- Ga2AlP2As (P3m1): DFT-PBEsol hole mass (harmonic mean over directions) 0.224 m_e, shear modulus (Hill average) 47.44 GPa, Young's modulus (Hill average) 118.8 GPa, elastic constant C11 151.2 GPa, elastic constant C12 47.95 GPa
- O2S3SeTiZr, freestanding sheet, in-plane strain: +2%, biaxial: DFT (LDA) hole mass (harmonic mean over directions) 0.333 m_e
- CuInW2O8 (P2), -2% uniaxial strain along [001]: DFT-PBEsol (remark: doubtful) hole mass (harmonic mean over directions) 3.070 m_e, uniaxial stress, positive in tension -3.577 GPa
- C2HfSi (P-4m2, tetragonal): LAK (remark: doubtful: the gap is so narrow that the bands may be inverted) hole mass (harmonic mean over directions) 0.808 m_e
- GeLi2O3 (Cmc2_1, orthorhombic): DFT-PBE (remark: doubtful) hole mass (harmonic mean over directions) 2.982 m_e
- HfTiSi2O8 (Pmmm), -1.5% biaxial strain in the (010) plane: DFT-PBEsol hole mass (harmonic mean over directions) 1.999 m_e, energy relative to the unstrained cell 9.658 meV/atom, mean in-plane stress, positive in tension -10.45 GPa
- ScAlSi2O7 (C2): DFT-r2SCAN hole mass (harmonic mean over directions) 2.503 m_e, shear modulus (Hill average) 81.90 GPa, Young's modulus (Hill average) 213.6 GPa, Poisson's ratio (Hill average) 0.304, longitudinal speed of sound in a polycrystal 9.150 km/s
- Sb2ScAlO6 (C2/m): PW91 (remark: doubtful) hole mass (harmonic mean over directions) 1.573 m_e